Computed values

With DFT (r2SCAN), we obtain for the (1 0 1) facet of Ca₅Ag₄Zn in P4/mmm (7.2 Å thin film) an average nearest-neighbor distance ⟨dNN⟩ of 2.951 Å, a slab thickness between the outermost nuclei of 6.120 Å and a shortest nearest-neighbor distance of 2.488 Å.
Calculations on the (1 0 1) facet of Pd₃Cu₂ in P4/mmm (10.8 Å thin film) with DFT (r2SCAN) yield an average nearest-neighbor distance ⟨dNN⟩ of 2.568 Å, a slab thickness between the outermost nuclei of 10.27 Å and a shortest nearest-neighbor distance of 2.477 Å.
Calculations on the (0 1 0) facet of PbCd₃S₄ in Cm (4.2 Å thin film) with hybrid DFT (HSE06) yield an average nearest-neighbor distance ⟨dNN⟩ of 2.490 Å, a slab thickness between the outermost nuclei of 3.083 Å and a shortest nearest-neighbor distance of 2.450 Å.
Calculations on the (11-20) facet of SrMg₂F₆ in P-31m (7.9 Å thin film) with DFT (PBEsol) yield an average nearest-neighbor distance ⟨dNN⟩ of 1.997 Å, a slab thickness between the outermost nuclei of 6.963 Å and a shortest nearest-neighbor distance of 1.897 Å.